Crystal	Space group	System	Functional	Remark	Result
BiSI	No. 12	-	MACE-MPA-0+D3(BJ) (machine-learned potential)	-	lowest ω_opt(Γ) (< 0 if imaginary) 40.18 1/cm
Cu2NiSiS4	I-42m	-	SevenNet-l3i5 (machine-learned potential)	not the ground state	lowest ω_opt(Γ) (< 0 if imaginary) 72.97 1/cm
ScAuAg	No. 107	-	DFT-PBEsol	-	lowest ω_opt(Γ) (< 0 if imaginary) 114.9 1/cm
B27 FeB	-	-	PET-OMat-S (machine-learned potential)	-	lowest ω_opt(Γ) (< 0 if imaginary) 203.1 1/cm
Cd2ZnSeTe2	I-4m2	-	DFT-PBEsol	-	lowest ω_opt(Γ) (< 0 if imaginary) 39.48 1/cm
NaGaGe	No. 194	-	SevenNet-0+D3(BJ) (machine-learned potential)	doubtful: it relaxed to a cell whose proportions differ from the given one's by over 8%	lowest ω_opt(Γ) (< 0 if imaginary) -31.01 1/cm
Ca2MnO3	No. 164	-	rigid-ion Morse (force field)	-	lowest ω_opt(Γ) (< 0 if imaginary) 133.7 1/cm
CuF3	No. 182	-1% (10-10) biaxial strain	PET-MAD-S 1.6 (machine-learned potential)	-	lowest ω_opt(Γ) (< 0 if imaginary) 166.1 1/cm
rhombohedral graphite (C)	R-3m	-2% uniaxial strain along [11-20]	rVV10	-	lowest ω_opt(Γ) (< 0 if imaginary) 858.7 1/cm
LaYHgZn	No. 216	-	AM05	-	lowest ω_opt(Γ) (< 0 if imaginary) 86.30 1/cm
AlB2-type CrB2	No. 191	-	DFT-PBEsol	-	lowest ω_opt(Γ) (< 0 if imaginary) 429.3 1/cm
ordered Si0.5Ge0.5	No. 69	-	BEEF-vdW	-	lowest ω_opt(Γ) (< 0 if imaginary) 114.2 1/cm
In7N2P4As	No. 160	-	PET-OMat-S (machine-learned potential)	-	lowest ω_opt(Γ) (< 0 if imaginary) 27.81 1/cm
Ca2H2O2ClBr	No. 156	-	DFT-r2SCAN	-	lowest ω_opt(Γ) (< 0 if imaginary) 61.53 1/cm; average ε_∞ 2.908; orientationally averaged refractive index in the long-wavelength limit 1.705; signed birefringence (n_ε − n_ω) -0.018
RbNaH2I4	I222	-	HISS	-	lowest ω_opt(Γ) (< 0 if imaginary) -139.1 1/cm
ordered In0.4Ga0.4Al0.2Sb	No. 119	-	DFT-r2SCAN	-	lowest ω_opt(Γ) (< 0 if imaginary) 38.56 1/cm; mean κ_lat (T = 300 K) 14.05 W/m-K; κ_lat ⊥ c at 300 K 16.24 W/m-K; average κ_L at 300 K (isotopically pure) 14.19 W/m-K
Au2Pt	Immm	on the lattice of Rh2Pt	DFT-r2SCAN	-	lowest ω_opt(Γ) (< 0 if imaginary) 121.0 1/cm; dimensionless electron–phonon coupling λ_el-ph 0.082; electronic MFP λ_e (T = 300 K) 67.87 nm
Cd2ZnTe3	No. 44	-	DFT-r2SCAN	-	lowest ω_opt(Γ) (< 0 if imaginary) 37.37 1/cm; mean κ_lat (T = 300 K) 5.236 W/m-K; average κ_L at 300 K (isotopically pure) 5.332 W/m-K
TaNi	No. 129	-	PET-OMat-S (machine-learned potential)	-	lowest ω_opt(Γ) (< 0 if imaginary) 136.1 1/cm
BaGa3In	No. 107	-	DFT-r2SCAN	-	lowest ω_opt(Γ) (< 0 if imaginary) 44.19 1/cm
In2Ga3NAs4	No. 160	-	SOGGA	-	lowest ω_opt(Γ) (< 0 if imaginary) 34.24 1/cm
Cs2SrOsO6	No. 225	keeping the Rb2SrOsO6 lattice	DFT-PBEsol	-	lowest ω_opt(Γ) (< 0 if imaginary) 89.00 1/cm; signed birefringence (n_ε − n_ω) 0.000
NiGa2S4	I-4	-	DFT-PBEsol	-	lowest ω_opt(Γ) (< 0 if imaginary) 88.66 1/cm
CoSi2	I4/mcm	-	DFT-HSE06	-	lowest ω_opt(Γ) (< 0 if imaginary) 199.7 1/cm